First-principles data

compound, symmetry, case, theory, remark, result
TiNb4WC4 (titanium niobium tungsten carbide), P-1, -, PBEsol, -, density of states within about 0.4 eV of the Fermi level 0.416 states/eV per atom
ordered K2SiAs1.5P0.5, Cm, -, MACE-MPA-0+D3(BJ) (machine-learned potential), -, formation energy -0.48 eV/atom
CdHgO2, R-3m, -, TPSS, doubtful: it includes the strain energy of another functional's geometry, formation energy -0.67 eV/atom
Fe-Ni compound Fe7Ni, R-3m, "neutral Fe vacancy (site 2 of 4), 32-atom cell", r2SCAN+rVV10, -, density of states within about 0.4 eV of the Fermi level 0.566 states/eV per atom; spin polarisation near the Fermi level -53.28 %; net spin moment of the cell 77.25 μB; largest spin moment on one atom 3.073 μB
La2Au4GaSi3 (lanthanum gold gallium silicide), P-4m2, "Pb replacing Si (4-fold site), 1 in 12", WC, doubtful: it includes the strain energy of another functional's geometry, substitution energy 0.78 eV
Ta-Mo compound Ta2Mo3, P4/mmm, -, optB88-vdW, -, density of states within about 0.2 eV of the Fermi level 0.566 states/eV per atom
CuMn2S4 (copper manganese sulfide), I4_1/amd, "Ge replacing Mn, 1 in 8", r2SCAN, -, substitution energy 1.66 eV
ordered TaWS0.5Se3.5, Pm, "neutral interstitial Cu, 24-atom cell", BEEF-vdW, -, density of states within about 0.4 eV of the Fermi level 0.406 states/eV per atom